| Compound | Symmetry | Theory | Result |
|---|---|---|---|
| orthorhombic CrCo2Ni6 | No. 69 | r2SCAN meta-GGA | mean Bader charge (Cr) 0.83 e; mean Bader charge (Co) 0.05 e; mean Bader charge (Ni) -0.16 e |
| tetragonal Y2Ni4GeP3 | No. 115 | r2SCAN meta-GGA | mean Bader charge (Y) 1.76 e; mean Bader charge (Ni) -0.22 e; mean Bader charge (Ge) -0.04 e; mean Bader charge (P) -0.87 e |